Calculated properties

crystal  symmetry  system  method  remark  result
Mo  Im-3m  interstitial B at the ⟨100⟩ edge dislocation, Burgers vector ⟨100⟩, line along ⟨011⟩, glide plane (011), one defect per 8.9 Å of line  GGA-PBEsol  -  distance between B and its closest neighboring atom in the bulk 1.99 Å; Löwdin charge of B in the bulk -0.86 e
β-Si3N4(0001) with NH2 and NH coverages of 6.0 and 6.0 nm⁻²  -  band of the symmetric N-H stretch of hydrogen-bonded NH2 bonded to Si (the higher in wavenumber of 2 such; 2 modes per cell) at the reacting site after the step N-MoF5* + NH3 → N-MoF4(NH2)* + HF (earlier: MoF6 binds at N-H and loses F as HF; one surface proton had also moved), 1.5 nm² cell  rev-vdW-DF2  such values missed their lab check in r2SCAN+rVV10; the product may have lower forms  intensity-weighted band centre (harmonic) 3418 cm^-1
SiH2I(ads) on the mixed Mo–Si termination of tetragonal MoSi2(110)  -  -  r2SCAN+rVV10//rev-vdW-DF2  the same calculation in rev-vdW-DF2 missed its lab check; some starts fell apart, so it may be short-lived  formation energy relative to SiH4(g), HI(g) and H2(g) -2.42 eV
cubic diamond (C)  -  V_C-Al_C complex, in its lowest form at each charge  r²SCAN  -  V_rel (q = -2, EF = VBM) 5.0 Å^3; Ω_rel for q = -2 with EF at the conduction-band minimum 3.3 Å^3; lowest (most negative or least positive) strain derivative of the formation energy among defect orientations, (001) biaxial tension, charge state -2, Fermi level at the valence band maximum -289 meV/%; (dE_f/dε_∥)_max over orientations, (001) biaxial strain, tension positive, q = -2, EF = E_VBM -229 meV/%; lowest slope of formation energy vs. tensile strain among defect orientations, uniaxial stress along [110], charge -2, Fermi level at the valence band maximum -297 meV/%; strain coefficient of the formation energy (tension positive) for uniaxial loading along [110] with free lateral relaxation, most positive over orientations, charge -2, Fermi level at EV 13 meV/%
formation of Ru(SiH3)2(tmm)(CO)2 from Ru(tmm)(CO)2 and Si2H6 via gas-phase oxidative addition  -  tmm: trimethylenemethane  PW6B95-D3(BJ)//ωB97X-D3(BJ)  the same calculation in ωB97M-V missed its lab check on transition metals' reaction enthalpies; the bond is only partly broken in the product  reaction enthalpy ΔHr (298 K) -127.8 kJ/mol
the gas-phase dissociation SiHFBrI → SiHBrI + F  -  -  ωB97M-V//ωB97X-D3(BJ)  not checked against measurements  bond dissociation energy at 0 K 6.43 eV
otherwise H-passivated 4H-SiC(0001) surface with bilayer-high steps  -  reaction C2H4(g) → C2H4* (addition to dangling bonds; one C atom bonds to each site) at an atom of a step's edge and a top atom bonded to it (bare C and bare Si), 2.62 nm² cell  rev-vdW-DF2//r2SCAN+rVV10  not checked against measurements  reactant adsorption energy (negative if bound) -0.57 eV; overall reaction energy, from the separated reactants to the product -2.38 eV
hydroxylated (-111) face of monoclinic-phase HfO2 bearing 2.3 terminal and 2.3 bridging OH groups per square nanometer  -  N atom (in C10H24MoN3; bonded to 2 C and Mo, and to Hf of the surface) of the adsorbed product of the step O-H* + Mo(NtBu)2(NMe2)2 → O-Mo(NtBu)2(NMe2)* + HNMe2, coverage 0.76 per nm²  HSE06 ΔSCF on r2SCAN+rVV10 geometries  its lab check passed, but had no case like this; the product may have lower forms  N 1s core ionization energy (relative to the vacuum level of the surface with no adsorbate, calibrated using one experimental peak) 403.42 eV
wurtzite GaN  P63mc  Ir on Ga's site, charge +2, no free-carrier scattering, 1e20 defects/cm³, averaged over directions  r2SCAN + T-matrix and Boltzmann transport  this method missed its lab check on dopants that give free carriers; the defect's scattering is probably a little low  suppression of the phonon thermal conductivity at 300 K 65 %; defect contribution to the thermal resistivity at 300 K 7.6 m K/kW
the gas-phase dissociative ionization e⁻ + Co(SiH3)(CO)4 → Co(CO)4⁺ + SiH3 + 2 e⁻  -  -  PBE0-D3(BJ)//ωB97X-D3(BJ)  not checked against measurements; the double hybrid and the other functionals disagree; a ground state's spin is unsure  thermochemical onset at 0 K 9.71 eV
Pca2₁ Hf0.5Zr0.5O2 with 6.25% Ce on the cation sites  -  (001) film at 0% biaxial strain, one quasi-random Hf15Zr15Ce2O64 cell, uniform polarization reversal with oxygen crossing the cation planes, through Pbcm  GGA-PBEsol  not checked against measurements  ΔEsw (switching barrier) 152.4 meV per formula unit; ΔE between final and initial polarization states, E_final − E_initial, with dopants kept on their original sites 0.0 meV per formula unit; c-axis spontaneous polarization, half the polarization change on switching 68.8 μC/cm²
Si0.5Ge0.5(100)-(2×1), with one H on each dimer atom  -  etch step (*Ge)2(*GeH)SiH + H2O(g) → (*Ge)(*GeH)SiH(OH) + *GeH (H2O breaking the Si-Ge back bond), at the Si that starts bonded to H at 1.49, Ge at 2.38, Ge at 2.39 and Ge at 2.45 Å, whose 2.39 Å bond breaks, 1.22 nm² cell  r2SCAN+rVV10  not checked against measurements; one random arrangement of the alloy  E_ads of the reactant (negative if bound) -0.25 eV; energy of the product state with respect to the non-interacting reactants -0.06 eV; relative energy of the product at the best site found (separated reactants as zero) -0.12 eV
low-density non-crystalline InGaZnO4 (mass density 5.53 g/cm³)  -  O atom (bonded to 3 In and 1 Zn at 1.96 to 2.30 Å), defect-free, quenched sample 2  LAK on r2SCAN geometries  such values missed their lab check; a learned potential made the glass  oxygen-17 quadrupolar coupling C_Q -1.57 MHz
unsupported 8-cation-layer ZrO2 (-101) slab cleaved from the monoclinic P21/c phase  -  with 3 × (O replaced by NH) on each face per 35 Å² cell  PBEsol on r2SCAN+rVV10 geometries  not checked against measurements; sensitive to the arrangement of H  absolute difference in E_vac between the top and bottom surfaces 0.00 eV
the reaction CHCHCHCC* → CHCHCH* + C2* on Si-terminated CoSi2(111) precovered with 16.1 Si per nm²  -  1.12 nm² cell  RPBE//rev-vdW-DF2  the surface itself rearranges; the products may have a lower form, or attract  activation barrier for the back reaction starting from separately adsorbed products 0.41 eV
anatase-type TiO2 doped with 1 Ti-site Y and 1 O-site Cl per 16 formula units  -  lowest arrangement found, stress-free, space group Pm  GGA-PBEsol  not checked against measurements  lowest zone-centre optical mode frequency (48-atom cell, LO–TO splitting neglected) 51 cm^-1; frequency of the hardest optical Γ mode in the 48-atom cell with no LO-TO correction 846 cm^-1
interstitial H near the interface of monoclinic ZrO2(001) on amorphous SiO2  -  0.9 Å into the amorphous SiO2 from interface 1, bonded to 1 O at charge +1, bonded to 1 Si at charge -1, Fermi level at the VBM of monoclinic ZrO2, against H2 molecules  HSE  one site in one model; its depth differs with its charge; not checked against measurements  E^f (q = +1) -3.98 eV
reaction RhCl3* + Si* → RhCl2* + SiCl* on Si-terminated MnP-type RhSi(011) (axes b < a < c)  -  -  harmonic transition-state theory on rev-vdW-DF2  this method missed its lab check on barriers; the saddle has no imaginary mode on a rigid slab; the barrier may be too low, as DFT didn't follow the whole path  log10 of the forward reaction rate per site in s⁻¹ at unit coverages and 200 °C 10.5; log10 of the forward reaction rate per site in s⁻¹ at unit coverages and 300 °C 10.9; log10 of the forward reaction rate per site in s⁻¹ at unit coverages and 400 °C 11.2; log10 of the site-normalized backward rate constant in s⁻¹ at unit coverages, 300 °C 6.0
gas-phase proton-transfer reaction MoF6 + HCOOH → Mo(HCOO)F5 + HF  -  -  transition-state theory with Eckart tunneling on PW6B95-D3(BJ)//ωB97X-D3(BJ) (ωB97X-V for some structures)  the same calculation in ωB97M-V missed its lab check on rates  log10(k∞/cm³ molecule⁻¹ s⁻¹) at 100 °C -20.1; log10(k∞/cm³ molecule⁻¹ s⁻¹) at 200 °C -18.8; log10(k∞/cm³ molecule⁻¹ s⁻¹) at 300 °C -17.9; log10(k∞/cm³ molecule⁻¹ s⁻¹) at 400 °C -17.2
NiAl  Pm-3m  in shear on (110) along [001], other stresses relaxed  RPBE  the same calculation in r2SCAN missed its lab check; in r2SCAN an instability sets in before the peak  ideal shear strength (first maximum of the true stress) 14.7 GPa
TiN(111), with a full layer of NH in the places of the next N  -  reaction N-H* + RuO4 → N* and (RuO4·H)*, 0.93 nm² cell  rev-vdW-DF2//r2SCAN+rVV10  r2SCAN+rVV10 missed its lab check on barriers; a structure isn't fully relaxed; includes a rearrangement of the surface  surface reaction barrier starting from the adsorbed state 0.53 eV
pseudomorphic Ni on Nb(110)  -  -  GGA-PBEsol  the same calculation in r2SCAN+rVV10 missed its lab check on wetting  ΔEf (ML 1) per atom vs. unstrained bulk metal, negative for wetting -0.08 eV; formation energy per atom of monolayer 2 relative to the unstrained bulk metal 0.70 eV; formation energy per atom of monolayer 3 relative to the unstrained bulk metal 0.42 eV; change in surface free energy from the first ML at 0 K, with the metal chemical potential set to the bulk metal -0.18 J/m²; average energy per atom to desorb the whole first monolayer as free atoms 5.54 eV; energy per film atom to move the first monolayer from on top of the substrate to just below its top layer 0.29 eV
single Mo adatom on 1.5% biaxially tensile-strained Rh(111)  -  -  transition-state theory on RPBE with PBEsol's prefactor  not checked against measurements  site-to-site jump frequency per path along the easiest direction at 25 °C 170000 s⁻¹; site-to-site jump frequency per path along the easiest direction at 100 °C 5e+06 s⁻¹; site-to-site jump frequency per path along the easiest direction at 250 °C 2.4e+08 s⁻¹; site-to-site jump frequency per path along the easiest direction at 400 °C 2e+09 s⁻¹
amorphous multicomponent oxide with In, Ga and Zn cations in a mole ratio of 3:2:1  -  O atom (bonded to 3 In at 2.09 to 2.13 Å), defect-free, quenched sample 1  r2SCAN with semicore states  such values missed their lab check; a learned potential made the glass  oxygen-17 quadrupolar coupling C_Q 4.64 MHz
HfSi  Pnma  V_Hf  RPBE + transition-state theory with r2SCAN vibrations  the same calculation in r2SCAN missed its lab check on diffusion in compounds; a lower path may exist  log₁₀ of the defect's own diffusivity parallel to a (cm²/s, not multiplied by defect concentration) at 300 °C -33.6
reaction Pt(O2CH)(g) + e⁻ → Pt⁻(g) + O2CH(g)  -  -  B2GP-PLYP-D3(BJ)//ωB97X-D3(BJ)  not checked against measurements  thermochemical onset at 0 K 1.17 eV
1H-MoS2 monolayer, free-standing, with two side-by-side S vacancies in the upper S plane and one Nb atom  -  -  r2SCAN+rVV10  not checked against measurements; from below, a trap on the path costs more to leave  Ea for penetration of the sheet from above, from the landing site 3.70 eV; activation energy for passing through the sheet from below, starting from the landing site 0.71 eV
hafnon (HfSiO4)  -  V_Hf, charge -3, spin 1/2, about Cs symmetry, nucleus: Hf with 8 O at 2.08 to 2.30 Å, 4.23 Å from the atom with the most spin  HSE  this charge is never the stable one  spin density integrated over the atom's Voronoi cell 0.000 electrons
amorphous multicomponent oxide with In, Ga and Zn cations in a mole ratio of 1:1:4  -  Zn atom (bonded to 4 O; to 5 O without the defect; 2.57 Å from the defect) at an O vacancy (charge 0; the missing O was bonded to 1 In, 1 Ga and 2 Zn; nearest metals Ga at 1.6 Å, Zn at 1.7 Å, In at 2.4 Å, Zn at 2.6 Å and Zn at 3.3 Å)  r²SCAN  such values missed their lab check; a learned potential made the glass  ⁶⁷Zn quadrupole coupling constant (C_Q) -18.0 MHz; quadrupole asymmetry parameter η 0.65
the reaction CCN* → CN* + C* on Al-terminated Al3Ti(110)  -  -  r2SCAN+rVV10//rev-vdW-DF2  not checked against measurements  ΔE of reaction with adsorbates at infinite separation 1.41 eV
Ru(0001)-p(2×2)-O (θ = 1/4, hcp sites)  -  N atom (bonded to 2 H and C, and to Ru of the surface; donating an H bond to O) of intact adsorbed aniline, coverage 0.99 per nm²  RPBE ΔSCF on r2SCAN+rVV10 geometries  not checked against measurements  core-level N 1s binding-energy shift (relative to N bonded to 2 H and C in gaseous aniline, after adding the adsorbate-free surface's work function) -0.22 eV
amorphous In-Ga-Zn oxide (In:Ga:Zn = 1:2:1)  -  Zn atom (bonded to 4 O and 1 H; to 4 O without the defect; 2.02 Å from the defect) at an O vacancy holding two H (charge 0; as two H on metals; the missing O was bonded to 1 In, 2 Ga and 1 Zn; nearest metals Zn at 1.9 Å, Ga at 2.0 Å, In at 2.2 Å, Ga at 3.0 Å and Ga at 3.2 Å)  r²SCAN  such values missed their lab check; a learned potential made the glass; includes a lasting rearrangement of the glass; the sign means little, as η is near 1  ⁶⁷Zn quadrupole coupling constant (C_Q) -22.9 MHz; quadrupole asymmetry parameter η 1